Calculated properties

With HSE06, we obtain for AlNb2C (R-3m) (-1.5% biaxial strain in the (0001) plane) a density of states N(E) averaged over approximately E_F ± 0.2 eV of 0.480 states/eV per atom, a mean magnitude of the group velocity on the Fermi surface of 4.885 10⁵ m/s, an elastic strain energy of 7.773 meV per atom and a mean in-plane normal stress in the tension-positive convention of -5.650 GPa. Calculations on rock-salt indium arsenide (-4.5% uniaxial strain along [110], other dimensions held) with OFR2 yield a density of states N(E) averaged over approximately E_F ± 0.2 eV of 0.521 states/eV per atom, a mean magnitude of the group velocity on the Fermi surface of 8.026 10⁵ m/s and a uniaxial stress (tension positive) of -6.529 GPa. Calculations on Hf2C (P-3m1) with PBEsol yield a density of states N(E) averaged over approximately E_F ± 0.2 eV of 0.654 states/eV per atom and a mean magnitude of the group velocity on the Fermi surface of 3.361 10⁵ m/s. With PBEsol, we obtain for L12 Zn3Nb a density of states N(E) averaged over approximately E_F ± 0.2 eV of 0.342 states/eV per atom, a mean magnitude of the group velocity on the Fermi surface of 5.546 10⁵ m/s, an orientationally averaged unscreened plasma frequency of 4.592 eV and a direction-averaged ρλ of 14.63 10⁻¹⁶ Ω m². Calculations on PbGe (Pmm2) with r2SCAN+SOC yield a density of states N(E) averaged over approximately E_F ± 0.2 eV of 0.150 states/eV per atom. With PBEsol, we obtain for GaCdSc2 (Fm-3m) (on the lattice of Sc2ZnGa) a density of states N(E) averaged over approximately E_F ± 0.2 eV of 0.789 states/eV per atom and a mean magnitude of the group velocity on the Fermi surface of 2.497 10⁵ m/s. Calculations on Ir2NiAgAl4 (Cmmm) with LDA yield a density of states N(E) averaged over approximately E_F ± 0.2 eV of 0.327 states/eV per atom. Calculations on CoLi2Sr2O2S2 (I4/mmm) with PBEsol yield a density of states N(E) averaged over approximately E_F ± 0.2 eV of 0.300 states/eV per atom, a spin polarization near the Fermi level of -70.02 % and a highest spin magnetic moment among all atomic sites of 1.623 μ_B. Calculations on Cu2Eu2SiGe (P-6m2) with HISS (remark: doubtful: it relaxed to a cell whose proportions differ from the given one's by over 8%) yield a density of states N(E) averaged over approximately E_F ± 0.2 eV of 0.430 states/eV per atom, a spin polarization near the Fermi level of -5.07 % and a highest spin magnetic moment among all atomic sites of 6.956 μ_B. With PBEsol, we obtain for Ge5C3 (Cm) (+2% biaxial strain in the (001) plane) a density of states N(E) averaged over approximately E_F ± 0.2 eV of 0.120 states/eV per atom. With r2SCAN, we obtain for GaZnAg2 (Cmmm) a density of states N(E) averaged over approximately E_F ± 0.2 eV of 0.257 states/eV per atom and a mean magnitude of the group velocity on the Fermi surface of 10.84 10⁵ m/s. With LAK, we obtain for RhIr2Fe (I-4m2) (at 6 GPa) a density of states N(E) averaged over approximately E_F ± 0.2 eV of 0.641 states/eV per atom, a mean magnitude of the group velocity on the Fermi surface of 4.127 10⁵ m/s, a spin polarization near the Fermi level of 2.74 % and a highest spin magnetic moment among all atomic sites of 3.315 μ_B. With PBEsol+SOC, we obtain for RuCo2VTa2 (C2/m) a density of states N(E) averaged over approximately E_F ± 0.2 eV of 1.072 states/eV per atom. Calculations on LiZrSe2 (P-3m1) (+1.5% uniaxial strain along [0001]) with r2SCAN+SOC yield a density of states N(E) averaged over approximately E_F ± 0.2 eV of 0.407 states/eV per atom, a mean magnitude of the group velocity on the Fermi surface of 5.132 10⁵ m/s, an elastic strain energy of 1.204 meV per atom and a uniaxial stress (tension positive) of 1.258 GPa. With PBEsol, we obtain for Mn2W (Fd-3m) a density of states N(E) averaged over approximately E_F ± 0.2 eV of 1.173 states/eV per atom, a G_VRH of 136.2 GPa, an E_Hill of 358.9 GPa, an elastic constant C11 of 488.8 GPa, an elastic constant C12 of 247.6 GPa and an elastic constant C44 of 147.7 GPa. With vdW-DF3-opt1, we obtain for Al2V6C (Immm) a density of states N(E) averaged over approximately E_F ± 0.2 eV of 0.685 states/eV per atom. With r2SCAN, we obtain for Hf4InN4 (I4/m) a density of states N(E) averaged over approximately E_F ± 0.2 eV of 0.345 states/eV per atom. With HISS, we obtain for Zn2Ni3Y (P6/mmm) a density of states N(E) averaged over approximately E_F ± 0.2 eV of 0.383 states/eV per atom. Calculations on Mg2Sc2Ir4B (I4/mmm) with LDA yield a density of states N(E) averaged over approximately E_F ± 0.2 eV of 0.273 states/eV per atom. Calculations on Y4O (Pm-3m) (on the lattice of La4O) with r2SCAN yield a density of states N(E) averaged over approximately E_F ± 0.2 eV of 1.634 states/eV per atom. With r2SCAN+SOC, we obtain for dihafnium silicide (Hf2Si) (I4/mcm) a density of states N(E) averaged over approximately E_F ± 0.2 eV of 0.366 states/eV per atom. With r2SCAN, we obtain for PbSn (P-6m2) a density of states N(E) averaged over approximately E_F ± 0.2 eV of 0.150 states/eV per atom and a mean magnitude of the group velocity on the Fermi surface of 4.013 10⁵ m/s. With vdW-DF-cx, we obtain for Al3Pt (P-3m1) (on the lattice of CuAl3) a density of states N(E) averaged over approximately E_F ± 0.2 eV of 0.379 states/eV per atom and a mean magnitude of the group velocity on the Fermi surface of 7.878 10⁵ m/s. Calculations on GaPt6Hf (P4/mmm) with PBEsol yield a density of states N(E) averaged over approximately E_F ± 0.2 eV of 0.524 states/eV per atom, a G_VRH of 87.61 GPa, an E_Hill of 235.2 GPa, an elastic constant C11 of 391.0 GPa, an elastic constant C12 of 152.1 GPa and an elastic constant C13 of 201.6 GPa.